Computed values

HSE06 hybrid DFT gives the complex formed by the vacancy and an interstitial fluorine atom (V_Si–F_i) in Si (charge 0, spin 1/2, about Cs symmetry, nucleus: Si with 4 Si at 2.35 to 2.36 Å, 3.72 Å from the atom with the most spin) (remark: the isotropic part lacks core polarization) an eigenvalue of A(²⁹Si) closest to zero of -32.8 MHz, a median-magnitude eigenvalue of A(²⁹Si) of -34.3 MHz and a ²⁹Si A-tensor eigenvalue of greatest magnitude of -47.1 MHz.

HSE06 hybrid DFT predicts that a vacancy of C next to a vacancy of Si in 3C-SiC [F-43m] (3C polytype, charge 0, spin 1, about C3v symmetry, nucleus: Si with 4 C at 1.83 to 1.91 Å, 1.83 Å from the atom with the most spin, mean of 6 alike) (remark: the isotropic part lacks core polarization) has an eigenvalue of A(²⁹Si) closest to zero of 9.62 MHz, a median-magnitude eigenvalue of A(²⁹Si) of 10.8 MHz and a ²⁹Si A-tensor eigenvalue of greatest magnitude of 11.5 MHz.

HSE06 hybrid DFT gives the complex formed by oxygen incorporated on the nitrogen sublattice and a nitrogen monovacancy (O_N–V_N) in β-N4Si3 (charge -1, spin 1/2, on the N site with 3 Si at a mean 1.73 Å and the N site with 3 Si at a mean 1.74 Å, about Cs symmetry, nucleus: Si with 3 N at 1.73 to 1.78 Å and 1 Si at 2.33 Å, 2.33 Å from the atom with the most spin, mean of 2 alike) (remark: the isotropic part lacks core polarization) an eigenvalue of A(²⁹Si) closest to zero of 28.4 MHz, a median-magnitude eigenvalue of A(²⁹Si) of 34.6 MHz and a ²⁹Si A-tensor eigenvalue of greatest magnitude of 40.0 MHz.